crystal  space group  method  volume per atom [Å³ per atom]
CsAuTeSe2  C2/c  HSE12  37
Nb4W2RhCu  R-3m  HSE06  16